Calculated properties

According to r²SCAN+rVV10, Ge substituting for In (9-fold site) in La5In3O (Fmmm) (1 in 12) has a substitution energy of -0.64 eV.